* NaLiO in C2/m: r2SCAN density 2.31 g/cm³, cohesive energy 3.41 eV/atom